First-principles data

r²SCAN+rVV10 run on NiCs2F6 (space group Fm-3m, cubic) finished: magnetic moment = 0.0 Bohr magnetons per atom
at 0 K, r²SCAN+rVV10 run on Cs3Na2SnAs3 (space group P-62m) finished: maximum r_ij^S = 5.56 pm/V, highest clamped EO figure of merit n³r = 93.9 pm/V, maximum clamped electro-optic figure of merit n³r/ε (ε along the field) = 9.50 pm/V